Computed values

With HSE, we obtain for orthorhombic Fe₅O₇F₃ (Pmn2₁) a magnitude of the largest Fe magnetic moment within atomic spheres of 3.92 μB and a magnitude of the largest O magnetic moment within atomic spheres of 0.15 μB.
With r2SCAN+U+rVV10, we obtain for tetragonal FeCu₂Br₄ (I4̄2m) a hole effective mass in the ab plane of 3.3 m₀.
Calculations on hexagonal NbRbSi₃O₉ (P6̄c2) with r2SCAN + SOC yield a r2SCAN+SOC band gap of 3.99 eV.
With HSE, we obtain for C15H16O2 (P21) a theoretical smallest valence-to-conduction band separation at the same k-point of 4.87 eV and a bandgap calculated with spin–orbit coupling (SOC) of 4.85 eV.
Calculations on HfZr2Ir2CuAl3 (Amm2) with r²SCAN yield a bare plasma frequency ωpl of 3.50 eV, a root mean square (RMS) electron velocity on the Fermi surface of 5.51 ×10⁵ m/s, a ρ0 × λ of 25.5 ×10⁻¹⁶ Ω m², a smallest intraband plasma frequency of 1.23 eV, a maximum plasma frequency of 5.79 eV and a figure of merit ρλ along the optimal transport axis of 9.95 ×10⁻¹⁶ Ω m².
With r²SCAN, we obtain for tetragonal Ni₂PuSi₂ (I4/mmm) an absolute local spin moment on Pu including SOC of 4.55 μB.
Calculations on monoclinic IrCuRbCl₆ (C2) with r2SCAN+rVV10 yield a shortest Cu–Cl bond length of 2.33 angstrom, a shortest Ir–Cl bond length of 2.33 angstrom and a shortest Rb–Cl bond length of 3.22 angstrom.
With r²SCAN, we obtain for orthorhombic Al₃Fe₂Ba (Cmcm) an electronic DOS at the Fermi energy of 0.57 per eV per atom.
With r²SCAN, we obtain for orthorhombic RhCe₂N₃ (Immm) a width of the hyperbolic region of 0.00 eV and a mean imaginary part of the interband dielectric function from 800 to 2500 nm of 21.
With r²SCAN, we obtain for orthorhombic Pt₅Pd₅Y₂ (Pmmm) a L* (CIELAB colour) of 83, a CIELAB a* (+ red, − green) of 0.00, a CIELAB b* of 3 and a CIELAB chroma C* of 3.
Calculations on orthorhombic NpZnO₄ (Cmmm) with r2SCAN+U yield an average partial charge on zinc by Bader partitioning of 1.44 e, an average partial charge on neptunium by Bader partitioning of 2.86 e and an average partial charge on oxygen by Bader partitioning of -1.08 e.
With r²SCAN, we obtain for triclinic Sn₈Ag₂Ir (P1̄) a V/N of 25.8 Å³/atom.
With r2SCAN+rVV10 shifted to the HSE06 gap, we obtain for rhombohedral In₂YCsCl₆ (R3) an optical absorption edge at 1 μm⁻¹ (direct transitions only) of 4.45 eV, a theoretical absorption onset energy minus bandgap of 0.18 eV, an optical absorption edge at 10 μm⁻¹ (direct transitions only) of 4.47 eV, a direct-transition absorption coefficient α(589 nm) of 0.00 per μm and a maximum theoretical PV efficiency for a 0.5-micrometer-thick absorber (direct absorption only) of 0.0 %.
With r²SCAN, we obtain for monoclinic AgYbGdS₃ (C2/m) a zz component of the Ag electric-field-gradient tensor in its principal axis system of -7.04 ×10²¹ V/m², an Ag-site field-gradient asymmetry parameter of 0.11, a zz component of the Gd electric-field-gradient tensor in its principal axis system of -2.67 ×10²¹ V/m², a Gd-site field-gradient asymmetry parameter of 0.56, an absolute value of the nuclear quadrupole coupling constant of gadolinium of 82.1 MHz and a highest Gd NQR frequency of 43.1 MHz.
Calculations on CuAl2 (I41/amd) with r²SCAN yield a shortest Cu–Al bond length of 2.58 angstrom.
With r2SCAN+rVV10, we obtain for Rb3CeU2S6 (C2/m) an effective density of states in the valence band at 300 K of 3.3e+20 per cm³, a spacing between the uppermost valence band and the next one of like spin of 0.00 eV and a splitting between the highest spin-up and highest spin-down valence states of 2.71 eV.